Within DD-RSH-CAM+SOC, RuN3O3I (P6_3mc, hexagonal) is found to have a theoretical smallest direct gap of 3.353 eV.